4H-CSi (space group P63mc), P interstitial, 4H, q = +3 / r2SCAN / on-site force constant of P along the softest direction 22.0 eV/Å² / middle eigenvalue of the on-site force-constant matrix of P 26.3 eV/Å² / largest eigenvalue of the on-site force-constant matrix of P 26.3 eV/Å²
wurtzite InN, P dopant on a N site, electrically neutral / HSE06 / on-site force constant of P along the softest direction 14.8 eV/Å² / middle eigenvalue of the on-site force-constant matrix of P 15.1 eV/Å² / largest eigenvalue of the on-site force-constant matrix of P 15.1 eV/Å²